Computed values

β-Si3N4, N_Si, charge -2, spin 1/2, about C1 symmetry, nucleus: N with 1 N at 1.43 Å and 2 Si at 1.73 to 1.78 Å, 1.43 Å from the atom with the most spin | DD-PBE0 on HSE06 geometries | isotropic ¹⁴N hfcc: -3.54 MHz | b(¹⁴N) in A∥ = a + 2b: 3.74 MHz | ¹⁴N nuclear quadrupole coupling constant: 4.18 MHz | Voronoi atomic spin population ρ: 0.065 electrons